AlOSCl5 (P21/m) / r2SCAN+D4 / ΔHf -1.2 eV atom⁻¹
KCdAs (P63/mmc, no. 194) / r2SCAN meta-GGA / ΔHf -0.5 eV atom⁻¹